Calculated properties

Crystal & Symmetry & System & Theory & Remark & Result \\
\hline
tetragonal MoNTi & I41md & +2% uniaxial strain along [110] & r2SCAN & - & mean density of states in a window of roughly ±0.2 eV centred on EF 0.694 states/eV per atom; strain-induced change in total energy 4.297 meV/atom; uniaxial normal stress (compression negative) 5.897 GPa \\
tetragonal Co4NiSi5 & P4/m & - & PBEsol & - & mean density of states in a window of roughly ±0.2 eV centred on EF 0.583 states/eV per atom; spin polarization P close to the Fermi level 0.08 %; largest single-site spin moment (m_max) 0.147 μ_B \\
tetragonal As2La2O2TiZn & P-4m2 & +1.5% uniaxial strain along [100], other dimensions held & PBEsol & - & mean density of states in a window of roughly ±0.2 eV centred on EF 0.540 states/eV per atom; strain-induced change in total energy 2.139 meV/atom; uniaxial normal stress (compression negative) 2.358 GPa \\
cubic MgNi7 & Fm-3m & - & r2SCAN & - & mean density of states in a window of roughly ±0.2 eV centred on EF 0.984 states/eV per atom; spin polarization P close to the Fermi level -66.83 %; largest single-site spin moment (m_max) 0.756 μ_B \\
cubic CeSn & Pm-3m & - & WC & - & mean density of states in a window of roughly ±0.2 eV centred on EF 3.808 states/eV per atom; average vF 1.092 10⁵ m/s; spin polarization P close to the Fermi level 69.32 %; largest single-site spin moment (m_max) 0.920 μ_B \\
rhombohedral H6InLa & R-3m & - & WC & - & mean density of states in a window of roughly ±0.2 eV centred on EF 0.134 states/eV per atom \\
hexagonal AgAl3 & P63/mmc & - & r2SCAN & - & mean density of states in a window of roughly ±0.2 eV centred on EF 0.426 states/eV per atom \\
β1-Cu3Al & Fm-3m & - & LDA & - & mean density of states in a window of roughly ±0.2 eV centred on EF 0.258 states/eV per atom; average vF 12.01 10⁵ m/s \\
tetragonal Mo3Ta4 & I4/mmm & - & r2SCAN-L & - & mean density of states in a window of roughly ±0.2 eV centred on EF 0.894 states/eV per atom \\
PtAg & R-3m & at 7.5 GPa & PBEsol & - & mean density of states in a window of roughly ±0.2 eV centred on EF 0.673 states/eV per atom; average vF 5.307 10⁵ m/s \\
tetragonal GaMn2NRu & P4/mmm & - & PBEsol & - & mean density of states in a window of roughly ±0.2 eV centred on EF 0.694 states/eV per atom; spin polarization P close to the Fermi level -21.58 %; largest single-site spin moment (m_max) 1.356 μ_B; magnetocrystalline anisotropy energy (MAE, easy axis positive) 0.005 meV/atom; E_MCA/V (easy axis positive) 0.074 MJ/m³; orbital magnetic moment of the most magnetic element 0.018 μ_B \\
orthorhombic PbPd7Sb2 & Fmmm & - & LDA & - & mean density of states in a window of roughly ±0.2 eV centred on EF 0.263 states/eV per atom \\
triclinic Ba2BiHfO6 & P-1 & -2.4% biaxial strain in the (010) plane & PBEsol & - & mean density of states in a window of roughly ±0.2 eV centred on EF 0.247 states/eV per atom; strain-induced change in total energy 12.69 meV/atom; average of the two in-plane principal stresses (tension taken as positive) -5.507 GPa \\
tetragonal B2Cr3 & P4/mbm & - & PBEsol & - & mean density of states in a window of roughly ±0.2 eV centred on EF 0.772 states/eV per atom \\
monoclinic Ge2Se2SnTe2 & C2/m & - & mBEEF & - & mean density of states in a window of roughly ±0.2 eV centred on EF 0.344 states/eV per atom \\
orthorhombic GaLa6Pb2 & Amm2 & - & r2SCAN & - & mean density of states in a window of roughly ±0.2 eV centred on EF 0.962 states/eV per atom \\
rhombohedral AuNiSn6 & R-3 & - & PBEsol+SOC & - & mean density of states in a window of roughly ±0.2 eV centred on EF 0.439 states/eV per atom \\
monoclinic CoGePt3Si3 & Pm & - & TPSS & - & mean density of states in a window of roughly ±0.2 eV centred on EF 0.291 states/eV per atom \\
orthorhombic Ag2O2Pd & Immm & - & LDA & - & mean density of states in a window of roughly ±0.2 eV centred on EF 0.188 states/eV per atom \\
La2Fe2CSi2 & C2/m & - & PBEsol & - & mean density of states in a window of roughly ±0.2 eV centred on EF 0.438 states/eV per atom \\
monoclinic C3Hf2Ru2 & C2/m & +2.25% uniaxial strain along [001] & r2SCAN & - & mean density of states in a window of roughly ±0.2 eV centred on EF 0.508 states/eV per atom; strain-induced change in total energy 5.528 meV/atom; uniaxial normal stress (compression negative) 6.268 GPa \\
tetragonal HfSi4TiZr4 & P4/m & - & MGGAC & - & mean density of states in a window of roughly ±0.2 eV centred on EF 0.760 states/eV per atom \\
monoclinic Ag2InNi3 & C2 & - & PBEsol & - & mean density of states in a window of roughly ±0.2 eV centred on EF 0.799 states/eV per atom \\
tetragonal CoCuNb2 & I4/mmm & -3% uniaxial strain along [110] & PBEsol & - & mean density of states in a window of roughly ±0.2 eV centred on EF 0.853 states/eV per atom; strain-induced change in total energy 11.97 meV/atom; uniaxial normal stress (compression negative) -9.491 GPa \\
tetragonal Co5Mn4 & I4/mmm & - & PBEsol & - & mean density of states in a window of roughly ±0.2 eV centred on EF 1.378 states/eV per atom; spin polarization P close to the Fermi level 19.93 %; Hill shear modulus 95.20 GPa; modulus of elasticity (Hill average) 234.5 GPa; stiffness matrix element C11 223.2 GPa; stiffness matrix element C12 112.1 GPa \\
LaPt & P63/mmc & - & HSE06 & - & mean density of states in a window of roughly ±0.2 eV centred on EF 0.470 states/eV per atom; average vF 6.765 10⁵ m/s; Hill shear modulus 22.21 GPa; modulus of elasticity (Hill average) 61.36 GPa; stiffness matrix element C11 118.5 GPa; stiffness matrix element C12 85.07 GPa \\
Ta7Co & Pm-3 & - & HSE06 & - & mean density of states in a window of roughly ±0.2 eV centred on EF 0.569 states/eV per atom \\
tetragonal GePt3 & I4/mcm & at 9 GPa & LDA & doubtful: the average over energy may be far from the value at the Fermi level itself, and can even change the other way & mean density of states in a window of roughly ±0.2 eV centred on EF 0.248 states/eV per atom \\
tetragonal Al4HfRu5 & P4/mmm & at 5 GPa & MS-PBEl & - & mean density of states in a window of roughly ±0.2 eV centred on EF 0.738 states/eV per atom \\
trigonal Hf2PtS4Te2 & P3m1 & - & r2SCAN & - & mean density of states in a window of roughly ±0.2 eV centred on EF 0.137 states/eV per atom \\
tetragonal Cr5V3 & P4/mmm & - & LDA & - & mean density of states in a window of roughly ±0.2 eV centred on EF 0.612 states/eV per atom \\
cubic PuRh3 & Pm-3m & +3.6% biaxial strain in the (111) plane & LDA & - & mean density of states in a window of roughly ±0.2 eV centred on EF 4.068 states/eV per atom; average vF 0.955 10⁵ m/s; strain-induced change in total energy 34.16 meV/atom; average of the two in-plane principal stresses (tension taken as positive) 9.562 GPa \\